Calculated properties

formula  case  functional  average Bader charge of Lu [e]  average Bader charge of Hf [e]  average Bader charge of Zr [e]  average Bader charge of O [e]
Lu-substituted Pbca Hf0.5Zr0.5O2 (antipolar orthorhombic), Lu/(all cations) = 6.25%, compensating O vacancy site fraction = 1.56%  clamped to the polar phase's (111) plane at -2% biaxial strain, in its own lowest orientation, one quasi-random Hf15Zr15Lu2O63 cell  r2SCAN+rVV10  2.19  2.72  2.68  -1.36